Compound, Functional, Remark, Reaction energy (each species adsorbed separately) [eV]
the reaction cyclo[C(CH2CH3)CH2CH2CH2CHCH]* → cyclo[C(CH2CH3)CH2CH2CHCHCH]* + H* on Ru(10-15), rev-vdW-DF2, not checked against measurements, -0.37
*SiH₄ + *F → *SiH₃ + *HF on Mo(110), r2SCAN+rVV10//rev-vdW-DF2, not checked against measurements, 1.49